Task: estimate the r2SCAN+D4 result for LaAg(IO$_3$)$_4$ (Cc).
Answer: lowest optical vibration at Γ 32 cm⁻¹, highest vibration at Γ, with the longitudinal shift 844 cm⁻¹ and least principal static permittivity 10.58

Task: estimate the r2SCAN+rVV10 result for KMgAlF6 (Imma).
Answer: lowest optical vibration at Γ -45 cm⁻¹ and highest vibration at Γ, with the longitudinal shift 727 cm⁻¹

Task: estimate the r2SCAN+rVV10 result for K$_2$Na(BF$_4$)$_3$ (P2$_1$3).
Answer: lowest optical vibration at Γ -32 cm⁻¹ and highest vibration at Γ, with the longitudinal shift 1157 cm⁻¹

Q: What does r2SCAN+rVV10 give for BiF3 (R-3)?
A: The lowest optical vibration at Γ is 97 cm⁻¹, the highest vibration at Γ, with the longitudinal shift is 489 cm⁻¹ and the least principal static permittivity is 5.95.

Q: What does r2SCAN+rVV10 give for Ba$_2$CdCl$_6$ (P$\bar{6}$2m)?
A: The lowest optical vibration at Γ is 60 cm⁻¹, the highest vibration at Γ, with the longitudinal shift is 261 cm⁻¹ and the mean frequency of the polar vibrations is 85 cm⁻¹.

Q: What does r2SCAN+rVV10 give for KAuPo2 (P4/mbm)?
A: The lowest optical vibration at Γ is 18 cm⁻¹ and the highest vibration at Γ, with the longitudinal shift is 158 cm⁻¹.

Task: estimate the r2SCAN+rVV10 result for Pb$_2$SnF$_6$ (Aem2).
Answer: lowest optical vibration at Γ 26 cm⁻¹, highest vibration at Γ, with the longitudinal shift 420 cm⁻¹ and least principal static permittivity 15.66

Task: estimate the r2SCAN+rVV10 result for K$_2$P$_2$O$_5$F$_2$ (C2/c).
Answer: lowest optical vibration at Γ 40 cm⁻¹ and highest vibration at Γ, with the longitudinal shift 1340 cm⁻¹

Q: What does r2SCAN+rVV10 give for Li2CdBr4 (Pmn21)?
A: The lowest optical vibration at Γ is 32 cm⁻¹, the highest vibration at Γ, with the longitudinal shift is 374 cm⁻¹ and the mean frequency of the polar vibrations is 119 cm⁻¹.

Q: What does r2SCAN+D4 give for ZnSb$_2$O$_3$Cl$_2$ (Pnma)?
A: The lowest optical vibration at Γ is -3 cm⁻¹ and the highest vibration at Γ, with the longitudinal shift is 809 cm⁻¹.

Task: estimate the r2SCAN+rVV10 result for Hf(CN$_2$)$_2$ (Pn$\bar{3}$m).
Answer: lowest optical vibration at Γ 25 cm⁻¹ and highest vibration at Γ, with the longitudinal shift 2298 cm⁻¹

Q: What does r2SCAN+D4 give for YSeBr (Pmmn)?
A: The lowest optical vibration at Γ is 51 cm⁻¹ and the highest vibration at Γ, with the longitudinal shift is 263 cm⁻¹.

Task: estimate the r2SCAN+rVV10 result for NaLi3Zn2Cl8 (P21/m).
Answer: lowest optical vibration at Γ 40 cm⁻¹, highest vibration at Γ, with the longitudinal shift 370 cm⁻¹ and mean frequency of the polar vibrations 189 cm⁻¹

Q: What does r2SCAN give for La$_{17}$Sc$_{15}$O$_{48}$ (P$\bar{1}$)?
A: The lowest optical vibration at Γ is 49 cm⁻¹, the highest vibration at Γ, with the longitudinal shift is 667 cm⁻¹ and the mean frequency of the polar vibrations is 107 cm⁻¹.

Q: What does r2SCAN give for RuZn$_3$ (Pm$\bar{3}$m)?
A: The lowest optical vibration at Γ is 162 cm⁻¹ and the highest vibration at Γ, without the longitudinal shift is 234 cm⁻¹.

Q: What does r2SCAN+rVV10 give for Li2ZnSiTe4 (I-42m)?
A: The lowest optical vibration at Γ is 53 cm⁻¹ and the highest vibration at Γ, with the longitudinal shift is 389 cm⁻¹.

Q: What does r2SCAN+rVV10 give for LiScSe$_2$ (Fd$\bar{3}$m)?
A: The lowest optical vibration at Γ is 86 cm⁻¹ and the highest vibration at Γ, with the longitudinal shift is 335 cm⁻¹.

Task: estimate the r2SCAN+rVV10 result for LiBeSb (Pnma).
Answer: lowest optical vibration at Γ 53 cm⁻¹ and highest vibration at Γ, with the longitudinal shift 459 cm⁻¹

Q: What does r2SCAN+rVV10 give for NaAl$_2$Se$_3$I (Cm)?
A: The lowest optical vibration at Γ is 28 cm⁻¹, the highest vibration at Γ, with the longitudinal shift is 428 cm⁻¹ and the mean frequency of the polar vibrations is 85 cm⁻¹.

Task: estimate the r2SCAN+rVV10 result for ordered AgTe$_{0.5}$S$_{1.5}$ (Cc).
Answer: lowest optical vibration at Γ 37 cm⁻¹ and highest vibration at Γ, with the longitudinal shift 364 cm⁻¹

Task: estimate the r2SCAN+rVV10 result for ZnIr2Te4 (Fd-3m).
Answer: lowest optical vibration at Γ 71 cm⁻¹ and top vibration frequency 209 cm⁻¹

Q: What does r2SCAN+rVV10 give for Rb$_2$TeI$_2$Cl$_4$ (P$\bar{1}$)?
A: The lowest optical vibration at Γ is 33 cm⁻¹ and the highest vibration at Γ, with the longitudinal shift is 286 cm⁻¹.

Q: What does r2SCAN give for ScHfN2 (R-3m)?
A: The lowest optical vibration at Γ is 182 cm⁻¹ and the highest vibration at Γ, without the longitudinal shift is 593 cm⁻¹.

Q: What does r2SCAN+rVV10 give for TlPbSCl (P$\bar{1}$)?
A: The lowest optical vibration at Γ is 25 cm⁻¹ and the highest vibration at Γ, with the longitudinal shift is 293 cm⁻¹.